DFT results

PET-OMat-S (machine-learned potential) gives NaCl-type barium monoxide (under +3% shear between [001] and [110]) an energy relative to the unstrained cell of 2.257 meV/atom and a shear stress of 1.083 GPa.